First-principles data

Crystal; Space group; Case; Method; g(EF), electronic density of states per atom at the Fermi level [states/(eV atom)]
Al3Pd2; #164; randomly placed Al atoms on Pd sites, defect-to-lattice-site ratio 6.0:100, corresponding to 15% of the palladium positions; r2SCAN on PBEsol geometries; 0.20
W; Im-3m; free-standing 0.94 nm diameter [111] nanowire, 12 atoms per repeat; RPBE on rescaled r2SCAN geometries; 1.02